1. monoclinic Sc10Sb3As5Se2 (space group Pm, #6): PET-OMAD-S (machine-learned potential) shear modulus (Hill average) 48.48 GPa, Young's modulus (Hill average) 121.0 GPa, highest zone-centre vibration of the computed cell 284.1 cm⁻¹, energy of mixing from Sc5Sb4Se and Sc5As4Se in the I4/m structure 23.52 meV/atom, Poisson's ratio (Hill average) 0.248, longitudinal speed of sound in a polycrystal 5.239 km/s
2. KAlS2 (space group C2/c): HSE06 computed band gap 4.53 eV
3. monoclinic Pd7SeTe8 (space group Cm, #8), distant dopant pair: r²SCAN+SOC density of states within about 0.4 eV of the Fermi level 0.538 states/eV per atom
4. Bi4S3Te3 (space group Cm), neutral Te-on-Bi antisite (site 3 of 4), 30-atom cell, from the pure elements: rev-vdW-DF2 formation energy 1.63 eV
5. monoclinic Ta6Y3ON11 (space group Cm, #8), intermediate pair: HSE06 density of states within about 0.4 eV of the Fermi level 0.148 states/eV per atom
6. triclinic MoAsP (space group P1, #1): LDA (remark: doubtful: it includes the strain energy of another functional's geometry) energy of mixing from MoP2 and MoAs2 in the Cmc21 structure 22.06 meV/atom
7. monoclinic LiH3O2 (space group C2/m, #12): rev-vdW-DF2 (remark: doubtful) hole mass (harmonic mean over directions) 3.378 m_e
8. trigonal Cd3Mg3S2Se4 (space group P3m1, #156): RS-DDH computed widest gap near the Fermi level 2.425 eV, computed gap between filled and empty levels 2.425 eV
9. HfTi2N2 (space group Immm), (100) surface, 6.2 Å film: PBEsol work function 3.29 eV
10. La2Ni4AlP3 (space group P-4m2), neutral P vacancy (4-fold site), 30-atom cell, from the pure elements: PBEsol formation energy 3.65 eV
11. monoclinic SnHfSSe3 (space group Pm, #6), two-dimensional crystal, 2L: rVV10 density of states within about 0.2 eV of the Fermi level 0.176 states/eV per atom
12. (001)-oriented orthorhombic Nb2TiSi6 surface (space group C222, #21), t_film = 13.1 Å: HSE06 (remark: doubtful: it includes the strain energy of another functional's geometry) surface energy 2.57 J/m2
13. (101)-oriented tetragonal ZnIr3Fe2 surface (space group P4/mmm, #123), t_film = 5.2 Å: r2SCAN computed band gap 0.00 eV
14. (0001)-oriented hexagonal Pt3W surface (space group P63/mmc, #194), t_film = 9.2 Å: PBEsol work function 5.45 eV
15. ordered Zr0.25Ti0.75Te2, two-dimensional crystal: r2SCAN lattice constant a 7.717 Å, height between the outermost atoms 3.457 Å
16. C15 Rh2Lu (space group Fd-3m, #227), neutral interstitial N, supercell of 24 atoms, under lutetium-rich conditions: r2SCAN formation energy 0.89 eV